First-principles data

Crystal  Space group  Functional  Result
tetragonal Al1 B1 Cu2 S4  I-4, no. 82  r2SCAN  shear modulus of elasticity 50 GPa; Young's modulus E 129 GPa
orthorhombic As1 Ca1 N1 Sr2  Imma, no. 74  HSE06  computed bandgap 1.11 eV